First-principles data

Calculations on Li3N [R-3m, No. 166] with r²SCAN yield a density of 1.62 g/cm³ and a cohesive energy of 2.69 eV/atom. Experimentally, Li3N (P6/mmm) has a density of 1.27 g/cm³.
Calculations on InCrSe2 [P63/mmc] with r²SCAN yield a density of 5.94 g/cm³, an energy above competing phases of 63 meV/atom, a cohesive energy of 3.38 eV/atom and a states at Fermi level of 0.22 per eV per atom.
With r²SCAN, we obtain for Fe3NiSi4 [R3] a volume of 10.8 Å³ per atom.
Calculations on Th2Y3P4 [R-3m, No. 166] with r²SCAN+rVV10 yield a formation energy of -1.53 eV per atom.